## a-SiO₂ with an OH site density of 4.1 sites/nm², reaction [C2H3O2]* + Ru(EtCp)2 → EtCp* + [C2H3O2]Ru(EtCp) (Ru(EtCp)2 = bis(ethylcyclopentadienyl)ruthenium) at a full inhibitor layer of acetic acid (bound by AcOH + OH* → C2H3O2* + H2O; 3.4 per nm²), less one molecule per cell,, in-plane cell area 1.45 nm², pressure of the gas 10 Pa
transition-state theory on ωB97M-V//r²SCAN+rVV10 results
remark: not checked against measurements; from a constrained structure, not a true saddle; one patch of a glass that a learned potential made; the slab has a lower form; with estimated vibrations
log10 of the net rate per site in s⁻¹ at 150 °C, ignoring competing reactions: -32.5
log10 of the net rate per site in s⁻¹ at 250 °C, ignoring competing reactions: -26.9
log10 of the net rate per site in s⁻¹ at 350 °C, ignoring competing reactions: -23.1